hexagonal RbSnIO6 [P6_322, No. 182]; DFT (r2SCAN); wavenumber shift per unit pressure of the highest-lying mode 6.7 cm-1/GPa; mode Grüneisen parameter γ(ω_max) 0.39; lowest mode Grüneisen parameter γi, excluding modes below 50 cm-1 -0.4; volumetric elastic modulus 40 GPa